crystal; symmetry; system; method; result
Sn2Si2CGe3; Pmm2, #25; -; PBE; density of states within about 0.4 eV of the Fermi level 0.148 states/eV per atom
Fe2Sb2PS; Pm; -; PBEsol; "density of states within about 0.4 eV of the Fermi level 0.419 states/eV per atom; spin polarisation near the Fermi level -7.17 %; largest spin moment on one atom 0.650 μB"
ordered NiSe0.5S0.5; P-3m1, #164; 2/2 SL; PBE; density of states within about 0.4 eV of the Fermi level 0.758 states/eV per atom
ordered Ta2Mo0.5W0.5Co; P4/nmm, #129; 2/2 SL; PBE; "density of states within about 0.4 eV of the Fermi level 0.686 states/eV per atom; spin polarisation near the Fermi level 27.06 %; largest spin moment on one atom 1.072 μB"
RuRhCo2; P3m1, #156; -; SCAN; "density of states within about 0.4 eV of the Fermi level 0.967 states/eV per atom; spin polarisation near the Fermi level -17.84 %; largest spin moment on one atom 1.936 μB"
TiVGe2Si2; F222, #22; 1/1 SL; r2SCAN; density of states within about 0.4 eV of the Fermi level 0.357 states/eV per atom
Nb2CN; R-3m; -; SCAN; density of states within about 0.4 eV of the Fermi level 0.438 states/eV per atom
ordered Fe2SbTe0.5Se0.5; P-6m2, #187; 1/1 SL; PBEsol; "density of states within about 0.4 eV of the Fermi level 0.962 states/eV per atom; spin polarisation near the Fermi level -30.17 %; largest spin moment on one atom 1.506 μB"
Ba2Sb; I4/mmm; -; WC; density of states within about 0.4 eV of the Fermi level 0.688 states/eV per atom
AgCu3Ni2Sn2; Pmm2; -; r2SCAN; density of states within about 0.4 eV of the Fermi level 0.440 states/eV per atom
Ta2MoCo; Fm-3m, #225; -; LDA; "density of states within about 0.4 eV of the Fermi level 0.821 states/eV per atom; spin polarisation near the Fermi level 15.76 %; largest spin moment on one atom 0.771 μB"
TaNbC2; Pmma; -; LAK; density of states within about 0.4 eV of the Fermi level 0.352 states/eV per atom